Calculated properties

Compound & Symmetry & Theory & Remark & Binding energy of the lowest-lying singlet exciton with one-shot GW energies [eV] \\
\hline
rhombohedral ordered Hg0.5Zn0.5S & R3m & the Wannier-Mott model (on r²SCAN's masses and permittivity) & by the Wannier-Mott model & 0.019 \\